1. Sc₆BC (P2/m, #10), periodic 1/1 multilayer: PET-OMat-S (machine-learned potential) heat of formation -0.15 eV atom⁻¹
2. KNaNbCl2Br4 (Cm), 1 + 1 superlattice: PBEsol heat of formation -1.41 eV atom⁻¹
3. AgCu₆In (P6̄m2, #187): r2SCAN+D3(BJ) (remark: doubtful: it includes the strain energy of another functional's geometry) heat of formation 0.04 eV atom⁻¹
4. ZnHgAs₂P₂ (R3m, #160), periodic 1/1 multilayer: HSE06 (remark: doubtful: it includes the strain energy of another functional's geometry) heat of formation 0.21 eV atom⁻¹
5. WMnO4 (Cmcm): PBEsol (remark: not the ground state) heat of formation -1.90 eV atom⁻¹; vs measured: WMnO4 (P2/c): formation enthalpy -1305.4 kJ/mol (298 K)
6. Nb₆TeS (P3̄, #147), periodic 3/3 multilayer: r2SCAN heat of formation -0.21 eV atom⁻¹
7. Mg2CoRhGa3 (Cm), 1 + 1 superlattice: PET-OMat-S (machine-learned potential) heat of formation -0.37 eV atom⁻¹
8. tungsten diboride (WB₂) (R3̄m, #166): r2SCAN+SOC heat of formation -0.34 eV atom⁻¹
9. Ti₂Fe₄AlGa (P4/mmm, #123), periodic 1/1 multilayer: LDA (remark: doubtful: it includes the strain energy of another functional's geometry) heat of formation -0.38 eV atom⁻¹
10. UAsSe (P4/nmm, #129): BEEF-vdW (remark: doubtful: it includes the strain energy of another functional's geometry) heat of formation -1.00 eV atom⁻¹
11. PbCu₂O₃ (Pmmn, #59): SevenNet-l3i5 (machine-learned potential) heat of formation -0.69 eV atom⁻¹
12. KRbBr₂F₂ (Cmme, #67), periodic 2/2 multilayer: TM (remark: doubtful: it includes the strain energy of another functional's geometry) heat of formation -1.94 eV atom⁻¹
13. Pb₃SnS₂Te₂ (Cm, #8): LDA (remark: doubtful: it includes the strain energy of another functional's geometry) heat of formation -0.46 eV atom⁻¹
14. TiCuAu (P6/mmm, #191), periodic 1/1 multilayer: LAK (remark: doubtful: it includes the strain energy of another functional's geometry) heat of formation -0.05 eV atom⁻¹
15. ScPtPdZn (I4̄m2, #119): PBEsol heat of formation -0.90 eV atom⁻¹
16. Cr₂TiTe₄ (C2/m, #12): PET-OMat-S (machine-learned potential) heat of formation -0.36 eV atom⁻¹